According to DFT-PBEsol, RuAl(110)/α-quartz SiO2(0001) CSL heterointerface (O-terminated SiO2) with interstitial F (area per solute 1.26 nm², supercell with 10:6 surface cells, rotation angle 0°, in-plane strains in SiO2 of 1.1% and -1%) (remark: not checked against measurements; an idealized interface, with no sites tried inside the SiO2; the partner has distorted; the interface was relaxed in a higher electronic state) has a segregation energy for the energetically preferred site, interstitial solute in bulk RuAl as reference (negative = stable segregation) of -5.09 eV.